First-principles data

- trigonal CaPdF$_{6}$ (calcium palladium fluoride) [P$\bar{3}$1c]: DFT (r2SCAN) energy of formation -2.53 eV per atom